First-principles data

orthorhombic Sc5Fe2Cu (Fmmm), silver at the copper position, 1 in every 4 substituted | r2SCAN+rVV10+SOC | near-Fermi-level density of states (DOS, window half-width ≈ 0.4 eV) 1.066 states/eV per atom
cubic TaCo7 (Fm-3m) | r2SCAN | near-Fermi-level density of states (DOS, window half-width ≈ 0.4 eV) 0.753 states/eV per atom | near-EF spin polarization -69.48 % | highest spin moment of any atom 2.086 Bohr magnetons
tetragonal Ti2Ta5 (I4/mmm), neutral tantalum monovacancy (next to 8 Ta), 35 atoms/cell | r2SCAN | near-Fermi-level density of states (DOS, window half-width ≈ 0.4 eV) 1.345 states/eV per atom
La3Bi2S (P-3m1), Se substituting for S, 1 in 4 | SOGGA | near-Fermi-level density of states (DOS, window half-width ≈ 0.4 eV) 0.388 states/eV per atom
orthorhombic VCrB2 (Amm2), titanium at the vanadium position, 1 in every 7 substituted | r2SCAN-L | near-Fermi-level density of states (DOS, window half-width ≈ 0.4 eV) 0.515 states/eV per atom
rhombohedral CaYS2 (R-3m) | r2SCAN+rVV10 | near-Fermi-level density of states (DOS, window half-width ≈ 0.4 eV) 0.330 states/eV per atom
tetragonal Ni2TlSe2 (I4/mmm), neutral selenium-on-thallium antisite defect, 25 atoms/cell | r2SCAN | near-Fermi-level density of states (DOS, window half-width ≈ 0.4 eV) 0.880 states/eV per atom
orthorhombic NbTi5Si6 (Immm), neutral titanium monovacancy (site 2 of 3), 24 atoms/cell | r2SCAN+SOC (remark: doubtful: the average over energy may be far from the value at the Fermi level itself, and can even change the other way) | near-Fermi-level density of states (DOS, window half-width ≈ 0.4 eV) 0.563 states/eV per atom
AlB2-type ScB2 (P6/mmm), zinc at the scandium position, 1 in every 8 substituted | r2SCAN | near-Fermi-level density of states (DOS, window half-width ≈ 0.4 eV) 0.247 states/eV per atom
cubic ordered Ba0.5Sr0.5Mg2 (F-43m), neutral native strontium interstitial, 24 atoms/cell | LDA | near-Fermi-level density of states (DOS, window half-width ≈ 0.4 eV) 0.777 states/eV per atom
Nb2C (Pnma) | v2-sregTM | near-Fermi-level density of states (DOS, window half-width ≈ 0.4 eV) 0.444 states/eV per atom
trigonal HfV3Ga2N2 (P3m1), neutral vanadium-on-hafnium antisite defect, 32 atoms/cell | LDA | near-Fermi-level density of states (DOS, window half-width ≈ 0.4 eV) 0.715 states/eV per atom
YAuSi (P63mc) | HISS | near-Fermi-level density of states (DOS, window half-width ≈ 0.4 eV) 0.316 states/eV per atom
PtPd4MgGe (P4/mmm) | SCAN | near-Fermi-level density of states (DOS, window half-width ≈ 0.4 eV) 0.701 states/eV per atom
MoPt2-type WPt2 | PBEsol | near-Fermi-level density of states (DOS, window half-width ≈ 0.4 eV) 0.508 states/eV per atom
tetragonal Pd2Ge (I4/mmm), neutral palladium-on-germanium antisite defect, 24 atoms/cell | HSEsol | near-Fermi-level density of states (DOS, window half-width ≈ 0.4 eV) 0.273 states/eV per atom
tetragonal Cd3NiAu2 (P4/mmm) | MS0 | near-Fermi-level density of states (DOS, window half-width ≈ 0.4 eV) 0.388 states/eV per atom
orthorhombic CaCu2O3 (Pmmn), chromium at the calcium position, 1 in every 8 substituted | PBEsol (remark: doubtful: the cells may be in different spin or electronic states, so their differences needn't come from the stated change) | near-Fermi-level density of states (DOS, window half-width ≈ 0.4 eV) 0.334 states/eV per atom
Mo, substitutional strontium atom, doped with 6.25% strontium | LDA | near-Fermi-level density of states (DOS, window half-width ≈ 0.4 eV) 0.639 states/eV per atom
tetragonal Pd3Te4 (I41/amd), copper at the palladium position (4-fold site), 1 in every 12 substituted | HSE06 | near-Fermi-level density of states (DOS, window half-width ≈ 0.4 eV) 0.441 states/eV per atom
rhombohedral Hf3Pd4 (R-3), neutral hafnium-on-palladium antisite defect (12-fold site), 28 atoms/cell | SG4 | near-Fermi-level density of states (DOS, window half-width ≈ 0.4 eV) 0.766 states/eV per atom
SrMg6Sn2 (P4/mmm), Sb substituting for Sn, 1 in 8 | HISS (remark: doubtful) | near-Fermi-level density of states (DOS, window half-width ≈ 0.4 eV) 0.300 states/eV per atom
MnCu6Ga (Amm2) | optPBE-vdW | near-Fermi-level density of states (DOS, window half-width ≈ 0.4 eV) 0.418 states/eV per atom | highest spin moment of any atom 3.533 Bohr magnetons
monoclinic Cu6Zn5Ge (P2/m) | r2SCAN | near-Fermi-level density of states (DOS, window half-width ≈ 0.4 eV) 0.251 states/eV per atom
cubic Pd3In (Pm-3m), copper at the palladium position, 1 in every 24 substituted | HSE06 | near-Fermi-level density of states (DOS, window half-width ≈ 0.4 eV) 0.411 states/eV per atom
monoclinic ordered PtS0.25SeTe0.75 (Cm), neutral selenium monovacancy (site 4 of 4), 24 atoms/cell | rev-vdW-DF2 | near-Fermi-level density of states (DOS, window half-width ≈ 0.4 eV) 0.320 states/eV per atom
trigonal HfSnSe2Te2 (P-3m1) | HSE06+D3(BJ) | near-Fermi-level density of states (DOS, window half-width ≈ 0.4 eV) 0.103 states/eV per atom
tetragonal Ir3ZnGa2 (P4/mmm), cadmium at the zinc position, 1 in every 4 substituted | HSE06 | near-Fermi-level density of states (DOS, window half-width ≈ 0.4 eV) 0.160 states/eV per atom
A15 Ti3Pt, lead at the titanium position, 1 in every 24 substituted | HSE06 | near-Fermi-level density of states (DOS, window half-width ≈ 0.4 eV) 0.761 states/eV per atom
rhombohedral Zr2WTi2C5 (R3m), phosphorus at the carbon position (next to 3 Ti and 3 W), 1 in every 20 substituted | r2SCAN+D3(BJ) | near-Fermi-level density of states (DOS, window half-width ≈ 0.4 eV) 0.185 states/eV per atom
orthorhombic MnCoGe (Pnma) | PBEsol (remark: doubtful: the average over energy may be far from the value at the Fermi level itself, and can even change the other way) | near-Fermi-level density of states (DOS, window half-width ≈ 0.4 eV) 0.640 states/eV per atom
tetragonal NpOSe (P4/nmm), antimony at the selenium position, 1 in every 8 substituted | PBEsol+U (remark: doubtful) | near-Fermi-level density of states (DOS, window half-width ≈ 0.4 eV) 0.446 states/eV per atom | near-EF spin polarization 34.61 %